First-principles data

formula; case; functional; remark; result
the reaction Ru(C6H6)(chd)* → Ru(cyclo[CCHCHCHCHCH])(chd)* + H* on Ru(0001) precovered with 2.5 CN per nm²; 1.59 nm² cell, chd: 1,3-cyclohexadiene; harmonic transition-state theory on optB88-vdW//rev-vdW-DF2; the same calculation in rev-vdW-DF2 missed its lab check on clean surfaces' barriers; "log10 of the forward rate constant in s⁻¹ (200 °C) 6.0; log10 of the forward rate constant in s⁻¹ (300 °C) 7.2; log10 of the forward rate constant in s⁻¹ (400 °C) 8.1; log10 of the backward rate constant in s⁻¹ (300 °C, per site at unit coverages) -16.1"
the reaction SiClF2* → SiClF* + F* on Si-terminated C54-TiSi2(111); -; harmonic transition-state theory on RPBE//rev-vdW-DF2; -; "log10 of the forward rate constant in s⁻¹ (200 °C) 8.6; log10 of the forward rate constant in s⁻¹ (300 °C) 9.3; log10 of the forward rate constant in s⁻¹ (400 °C) 9.8; log10 of the backward rate constant in s⁻¹ (300 °C, per site at unit coverages) 11.4"
HCHO(ads) → HCO(ads) + H(ads) on Ni-terminated δ-Ni2Si(100) (axes b < a < c); -; harmonic transition-state theory on optB88-vdW//rev-vdW-DF2; the same calculation in rev-vdW-DF2 missed its lab check on barriers; "log10 of the forward rate constant in s⁻¹ (200 °C) 9.8; log10 of the forward rate constant in s⁻¹ (300 °C) 10.3; log10 of the forward rate constant in s⁻¹ (400 °C) 10.7; log10 of the backward rate constant in s⁻¹ (300 °C, per site at unit coverages) 9.1; log10 of the reaction probability per collision from the gas (300 °C) 0.0"
CH3CH2C* dissociation to CH3CHC* + H* at the (211) surface of iridium; -; harmonic transition-state theory on optB88-vdW//rev-vdW-DF2; the same calculation in rev-vdW-DF2 missed its lab check on barriers; "log10 of the forward rate constant in s⁻¹ (200 °C) 7.8; log10 of the forward rate constant in s⁻¹ (300 °C) 8.7; log10 of the forward rate constant in s⁻¹ (400 °C) 9.3; log10 of the backward rate constant in s⁻¹ (300 °C, per site at unit coverages) 6.3"
AlH3I_ads → AlH3_ads + I_ads on aluminum-terminated Al3Ta(110); -; harmonic transition-state theory on rev-vdW-DF2; this method missed its lab check on barriers; "log10 of the forward rate constant in s⁻¹ (200 °C) 11.7; log10 of the forward rate constant in s⁻¹ (300 °C) 11.9; log10 of the forward rate constant in s⁻¹ (400 °C) 12.1; log10 of the backward rate constant in s⁻¹ (300 °C, per site at unit coverages) 10.9"
the reaction SiF3I* → SiF2I* + F* on Si-terminated NiSi2(111); -; harmonic transition-state theory on rev-vdW-DF2; "this method missed its lab check on barriers; the path may rise further; only an estimate, as no saddle converged"; "log10 of the forward rate constant in s⁻¹ (200 °C) 7.2; log10 of the forward rate constant in s⁻¹ (300 °C) 8.0; log10 of the forward rate constant in s⁻¹ (400 °C) 8.6; log10 of the backward rate constant in s⁻¹ (300 °C, per site at unit coverages) 1.9; log10 of the reaction probability per collision from the gas (300 °C) -5.6"
cyclo[CCHCH2CHCHCHCHCH]* → cyclo[CCCH2CHCHCHCHCH]* + H* on Cu(111); -; harmonic transition-state theory on r²SCAN+rVV10//rev-vdW-DF2; the same calculation in rev-vdW-DF2 missed its lab check on barriers; "log10 of the forward rate constant in s⁻¹ (200 °C) 3.3; log10 of the forward rate constant in s⁻¹ (300 °C) 5.1; log10 of the forward rate constant in s⁻¹ (400 °C) 6.4; log10 of the backward rate constant in s⁻¹ (300 °C, per site at unit coverages) 5.5"
BH2Br* dissociation to BHBr* + H* at the (110) surface of molybdenum; -; harmonic transition-state theory on optB88-vdW//rev-vdW-DF2; the same calculation in rev-vdW-DF2 missed its lab check on barriers; "log10 of the forward rate constant in s⁻¹ (200 °C) 8.2; log10 of the forward rate constant in s⁻¹ (300 °C) 9.2; log10 of the forward rate constant in s⁻¹ (400 °C) 9.9; log10 of the backward rate constant in s⁻¹ (300 °C, per site at unit coverages) 8.1; log10 of the reaction probability per collision from the gas (300 °C) 0.0"